Calculated properties

Formula	Symmetry	System	Functional	Remark	Result
antiperovskite Fe3ZnC	-	neutral Zn vacancy, supercell of 35 atoms	r2SCAN	doubtful	M_tot per cell 49.57 Bohr magnetons
orthorhombic Cs2Au2SnS4	Fddd	neutral Au vacancy, supercell of 36 atoms	r2SCAN+D3(BJ)-ATM	-	M_tot per cell 1 Bohr magnetons; largest on-site spin moment 0.200 Bohr magnetons
K2IrF6	P-3m1	Cs substituting for K, 1 in 6	r2SCAN+D3(BJ)	-	M_tot per cell 3 Bohr magnetons; largest on-site spin moment 0.599 Bohr magnetons
L12 NbRu3	-	substitutional Co on the Nb site, 1-in-8 replacement	PBEsol	doubtful	M_tot per cell 0.655 Bohr magnetons
YSc4AlN6	Pmm2	neutral Y vacancy, 48-atom cell	r2SCAN	doubtful: the moment doesn't fit the electron count, so bands are partly filled on this k-mesh	M_tot per cell 1.492 Bohr magnetons; largest on-site spin moment 0.363 Bohr magnetons
monoclinic Pt3SnSeS7	Cm	substitutional Au on the Pt site (site 3 of 3), x_Au = 8.33%	r2SCAN	-	M_tot per cell 1 Bohr magnetons; largest on-site spin moment 0.223 Bohr magnetons
shcherbinaite (V2O5)	-	substitutional As on the O site (2-fold site), 1-in-20 replacement	r2SCAN	-	M_tot per cell 5 Bohr magnetons; largest on-site spin moment 1.009 Bohr magnetons
tetragonal ReSSe	I-4m2	neutral H interstitial defect, supercell of 24 atoms	HSE06	doubtful	M_tot per cell 0.250 Bohr magnetons; largest on-site spin moment 0.104 Bohr magnetons